First-principles data

* gaseous TaCl5(C2H4), name: pentachloro(ethylene)tantalum: ωB97M-V//ωB97X-D3(BJ) Ta 5d weight in the excess-electron MO of the relaxed anion 55 %, Cl 3p weight in the excess-electron MO of the relaxed anion 23 %, C 2p weight in the excess-electron MO of the relaxed anion 16 %, fraction of the relaxed anion's excess-electron orbital outside the occupied free-atom shells 5 %, RMS orbital radius of the additional electron in the relaxed negative ion 1.9 Å
* gaseous TaO(OH)3, name: trihydroxooxotantalum: ωB97M-V//ωB97X-D3(BJ) (remark: the ion is at best metastable) Ta 5d weight in the excess-electron MO of the relaxed anion 49 %, Ta 6s weight in the excess-electron MO of the relaxed anion 29 %, O 2p weight in the excess-electron MO of the relaxed anion 15 %, fraction of the relaxed anion's excess-electron orbital outside the occupied free-atom shells 6 %, RMS orbital radius of the additional electron in the relaxed negative ion 1.9 Å